## Fe-Pt-Ni compound Fe<sub>4</sub>Pt<sub>4</sub>Ni (space group I4/mmm), (100) face, slab thickness = 4.0 Å
r2SCAN results
surface formation energy: 2.33 J/m2